- cesium rubidium platinum hydride (CsRbPtH4) [I-4m2, tetragonal]: DFT (PBEsol) softest optical mode frequency at q = 0 (negative if unstable) 41.52 cm⁻¹
- yttrium indium hafnium oxide (YInHf2O7) [Imma, orthorhombic]: SevenNet-l3i5 (machine-learned potential) softest optical mode frequency at q = 0 (negative if unstable) -89.05 cm⁻¹
- ordered Cs0.5K0.5Te0.5Se0.5 [P3m1, trigonal]: PET-OMat-S (machine-learned potential) softest optical mode frequency at q = 0 (negative if unstable) 42.38 cm⁻¹
- Na2HgSnSe4 [I-42m]: DFT (PBEsol) softest optical mode frequency at q = 0 (negative if unstable) 32.77 cm⁻¹, mean high-frequency relative permittivity 8.471, directionally averaged long-wavelength refractive index 2.910
- ordered Cd0.5Hg0.5S0.5Te0.5 [P3m1, trigonal]: DFT (r2SCAN) softest optical mode frequency at q = 0 (negative if unstable) 24.56 cm⁻¹
- Ca5PdAu4 [P4/mmm]: PET-OMAD-S (machine-learned potential) softest optical mode frequency at q = 0 (negative if unstable) 32.46 cm⁻¹
- Ba2TlSbO6 [R-3, rhombohedral]: DFT (r2SCAN) softest optical mode frequency at q = 0 (negative if unstable) 36.80 cm⁻¹
- CuGe2SSe2 [Imm2, orthorhombic]: MACE-MPA-0 (machine-learned potential) softest optical mode frequency at q = 0 (negative if unstable) -112.7 cm⁻¹